* orthorhombic Cr2LuLaCSi2 in Cmcm: r²SCAN mean distance from Lu to its nearest neighbour 2.336 Å